DFT results

Formula	Space group	System	Functional	Remark	Result
Y-doped tetragonal (P42/nmc) HfO2 with Y on 6.25% of cation sites and compensating vacancies on 1.56% of O sites	-	stress-free, one quasi-random Hf30Y2O63 cell	LDA	not checked against measurements	mean optical dielectric constant 5.16
amorphous 1:3:6 indium-gallium-zinc oxide	-	Ga atom (neighbours O at 1.84, 1.84, 1.85 and 1.87 Å; nearest metal Zn at 2.95 Å; 2.94 Å from the defect) at interstitial H (charge 0; as H on metal; nearest metals Zn at 1.8 Å, Zn at 1.8 Å, Ga at 2.9 Å, Ga at 2.9 Å and Zn at 3.2 Å)	LAK on r²SCAN geometries	a learned potential made the glass; the structure isn't a minimum in HSE06; this form is never the stable one in HSE06	s contribution to the local spin moment in the PAW sphere -0.003 electrons; p-projected spin density integrated over the atomic PAW sphere -0.004 electrons; d-orbital spin population in the atom's PAW sphere 0.003 electrons
N2O adsorbed on the bare a-InGaZnO4 surface (a = amorphous)	-	coverage 0.86 per nm², intact	r²SCAN+rVV10	one small patch, and a learned potential made the glass	minimum N-Zn distance between adsorbate N and surface Zn 2.17 Å; maximum adsorption-induced N–O bond length change -0.018 Å; maximum change in N–N bond length upon adsorption 0.003 Å
bond scission in SiH2Br2* yielding SiHBr2* + H* on hexagonal MoSi2(10-11) terminated by Si atoms	-	-	RPBE//rev-vdW-DF2	the saddle is mainly another motion than the bond's breaking; further bonds break past the saddle	transition-state energy relative to the gas-phase reactant 0.56 eV
gas-phase fragmentation of the RuO(OH)2⁻ anion to RuO(OH)⁻ and neutral OH	-	-	ωB97M-V//ωB97X-D3(BJ)	not checked against measurements; a ground state's spin is unsure	0 K dissociation energy 3.87 eV
Mg substituting for one Ir atom at a depth of 2.2 Å in Ir(111)	-	-	RPBE on rescaled rev-vdW-DF2 geometries	the same calculation in rev-vdW-DF2 missed its lab check on pure metals	energy to replace one iridium atom with magnesium using the elemental solids as reservoirs -1.00 eV; segregation energy relative to the equivalent site 4.4 Å below the surface (negative if this site is favored) -0.52 eV
gaseous Zn(CH2Ph)Cl⁺	-	doublet, cation of: (benzyl)chlorozinc	ωB97X-D3(BJ)	-	Hirshfeld charge of the zinc atom 0.62 e; Hirshfeld charge on the benzyl ligand 0.60 e; Hirshfeld charge of the chlorine atom -0.22 e; net Hirshfeld spin population at the Zn site 0.10; Hirshfeld spin population on the benzyl ligand 0.89; net Hirshfeld spin population at the Cl site 0.02
wurtzite GaN	P63mc	O on N's site, charge +1, C3v symmetry, local vibrational mode: the 2nd highest of 2, in a phonon gap	r2SCAN	its lab check passed, but had no case like this	ν_harm(¹⁸O) − ν_harm(¹⁶O) for isotopic substitution of the defect O -20.9 cm⁻¹
clean Ru(0001)	-	inhibitor layer of butylphosphonic acid (bound by BuPO3H2 → PC4H10O3* + ½ H2), 1.57 nm² cell	optB88-vdW//r²SCAN+rVV10	r2SCAN+rVV10 missed its lab check on layers' densities and losses	saturated surface coverage, with filling stopped when sites run out or the energy gain per further molecule is more than 1.7 eV below that of the first 5.7 molecules per nm²
Cu2O(100) with 5.6 bridging OH per nm² (a model of copper's native oxide)	-	reaction O-H* + MoOF4 → O-MoF4(OH)*, 1.43 nm² cell	r²SCAN+rVV10	-	dTS(H–O) of the bond formed in the reaction 1.10 Å; dTS(Mo–O) of the bond formed in the reaction 2.21 Å; dTS(O–H) of the bond cleaved in the reaction 1.38 Å; lower bound on the magnitude of the imaginary vibrational frequency at the transition state 861 cm⁻¹
an isolated pair of neutral Ni and Rb atoms	-	lowest electronic state found, positive if the Rb end is positive	scalar-relativistic r²SCAN	-	dipole moment at a separation of 2 Å 6.08 D; dipole moment at a separation of 2.2 Å 6.42 D; dipole moment at a separation of 2.4 Å 6.82 D
C54 TiSi2 with Ru substituted on Ti sites at the (131) twin boundary	-	one solute atom per 0.73 nm², with a the shortest axis and c the longest	RPBE	not checked against measurements	free-surface minus interface segregation energy per solute atom (Rice-Wang, negative = embrittling), with the most stable site on either fracture surface -0.63 eV